DFT results

According to PBEsol, TiGeO4 in R-3m has a volume of 23 Å³ per atom.